| Compound | Case | Theory | Remark | Result |
|---|---|---|---|---|
| OH-covered monoclinic HfO<sub>2</sub>(-111) (2.3 terminal OH nm⁻², 2.3 bridging OH nm⁻²) | band of the Hf-O stretch of OH bonded to Hf (one mode per cell) at the reacting site before the step O-H* + SiH3(NSi2H6) → O-SiH3* + disilazane, 1.3 nm² supercell | rev-vdW-DF2 | such values missed their lab check in r2SCAN+rVV10; less sure, as it couples to atoms that were held | harmonic wavenumber 517 cm⁻¹ |
| homogeneous gas-phase protolytic reaction between WOF<sub>4</sub> and H<sub>2</sub>O<sub>2</sub> producing WO(OOH)F<sub>3</sub> and HF | - | PW6B95-D3(BJ)//ωB97X-D3(BJ) | the same calculation in ωB97M-V missed its lab check on activation energies | activation enthalpy ΔH‡ at 298 K for the singlet pathway from isolated reactants 31.4 kJ mol⁻¹ |
| a free-standing (101) film of 6 cation layers cut from tetragonal (P42/nmc) ZrO2 | indexed on a 3.6 × 3.6 × 5.2 Å cell, bare, doped with 2 Sm for Zr and 1 O vacancy per 45 Å² cell, dopants in the second cation layer | r2SCAN+rVV10 | not checked against measurements | ECN_av(Sm) 7.7; average nearest-neighbor bond length of Sm 2.369 Å; mean Sm Bader charge 2.16 e; nearest-neighbor Sm–Sm distance 3.61 Å; minimum Sm–oxygen vacancy separation 4.03 Å; mean Δ(bond vector) far from dopants 0.05 Å |
| O<sub>3</sub> adsorbed on low-cristobalite SiO<sub>2</sub>(101) with a surface Si–H density of 4.9 nm⁻² | coverage 0.61 per nm², reacted: split into OH (with H from the surface, on Si) and O2H (with H from the surface, on Si), 1 O-O bond opened | ωB97M-V//r2SCAN+rVV10 | not checked against measurements; other products may be lower | E<sub>ads</sub> for reactive adsorption from the gas phase (negative if exothermic) -8.33 eV |